Computed values

Calculations on an MFM capacitor at V = 0 (film: Pca21 Hf₀.₅Zr₀.₅O₂ (001), both electrodes: IrO₂ (100) with O termination) (8 cation planes thick, ordered alloy, rutile IrO2 strained to fit the film, abrupt single-domain model, polarization counted from cubic fluorite, polarized from bottom to top, with one O vacancy in the outermost layer at the top interface, one per 79 Å², neutral cell, planes counted from the interface that the polarization points away from) with r2SCAN+rVV10 (remark: not checked against measurements; the film became distorted at an interface) yield a shift of the local bands in cation layer 7 caused by the defect, measured from the Fermi energy of -0.11 eV and a shift of the local bands in cation layer 8 caused by the defect, measured from the Fermi energy of -0.14 eV.

Calculations on a shorted capacitor of polar (Pca21) Hf0.5Zr0.5O2 (001) between Ta-ended TaN(111) electrodes (8 cation planes thick, ordered alloy, rock-salt TaN strained to fit the film, abrupt single-domain model, polarization counted from cubic fluorite, polarized from bottom to top, with one O vacancy in the outermost layer at the top interface, one per 79 Å², neutral cell, planes counted from the interface that the polarization points away from) with r2SCAN+rVV10 (remark: not checked against measurements; an electrode reconstructed) yield a shift of the local bands in cation layer 7 caused by the defect, measured from the Fermi energy of -0.06 eV and a shift of the local bands in cation layer 8 caused by the defect, measured from the Fermi energy of -0.03 eV.

Calculations on a hexagonal wurtzite AlN(0001) slab between the O-terminated (101) surfaces of two IrO₂ electrodes shorted together (8 cation planes thick, rutile IrO2 strained to fit the film, single domain, polarized from bottom to top, with one N moved from the film's outermost layer into the electrode at the bottom interface, one per 50 Å², neutral cell, planes counted from the interface that the polarization points away from) with r2SCAN+rVV10 (remark: not checked against measurements; an electrode reconstructed; the vacancy moved or changed its form; the defect is spread over several sites) yield a shift of the local bands in cation layer 7 caused by the defect, measured from the Fermi energy of 0.03 eV and a shift of the local bands in cation layer 8 caused by the defect, measured from the Fermi energy of 0.01 eV.

With r2SCAN+rVV10, we obtain for a polar Pca2_1 Hf₀.₅Zr₀.₅O₂(001) slab between two RhAl(110) electrodes held at the same potential (8 cation planes thick, ordered alloy, CsCl-type RhAl strained to fit the film, abrupt single-domain model, polarization counted from cubic fluorite, polarized from bottom to top, with one O moved from the film's outermost layer into the electrode at the top interface, one per 79 Å², neutral cell, planes counted from the interface that the polarization points away from) (remark: not checked against measurements; an electrode reconstructed; the defect is spread over several sites) a shift of the local bands in cation layer 7 caused by the defect, measured from the Fermi energy of -0.22 eV and a shift of the local bands in cation layer 8 caused by the defect, measured from the Fermi energy of -0.15 eV.

With r2SCAN+rVV10, we obtain for an MFM capacitor at V = 0 (film: Pca21 Hf₀.₅Zr₀.₅O₂ (001), both electrodes: TiN (111) with Ti termination) (8 cation planes thick, ordered alloy, rock-salt TiN strained to fit the film, abrupt single-domain model, polarization counted from cubic fluorite, polarized from bottom to top, with one O moved from the film's outermost layer into the electrode at the bottom interface, one per 79 Å², neutral cell, planes counted from the interface that the polarization points away from) (remark: not checked against measurements; an electrode reconstructed; the vacancy moved or changed its form; the defect is spread over several sites; the film became distorted at an interface) a shift of the local bands in cation layer 7 caused by the defect, measured from the Fermi energy of 0.00 eV and a shift of the local bands in cation layer 8 caused by the defect, measured from the Fermi energy of 0.00 eV.